DFT results

compound & symmetry & system & theory & remark & log10 of the solubility in O atoms per host atom (100 °C) & log10 of the solubility in O atoms per host atom (400 °C) & log10 of the solubility in O atoms per host atom (800 °C) \\
\hline
dimolybdenum carbide (Mo$_2$C) & No. 60 & O interstitial, H$_2$O/H$_2$ atmosphere at 1 bar per gas, in the absence of compound formation & PBEsol on rescaled r2SCAN geometries & not checked against measurements; the lowest interstitial has a host atom off its site, which may take a high barrier to reach; in the undisturbed crystal it would dissolve less, bind to vacancies more strongly and perhaps move faster & -30.9 & -18.2 & -12.1 \\